{"compound": "monoclinic MgCrSi", "space_group": "C2, no. 5", "method": "DFT (PBEsol)", "average distance from the Mg site to its first coordination shell [Å]": 2.946}
{"compound": "monoclinic MgZn2SeTe2", "space_group": "Cm, no. 8", "method": "r2SCAN meta-GGA", "average distance from the Mg site to its first coordination shell [Å]": 3.213}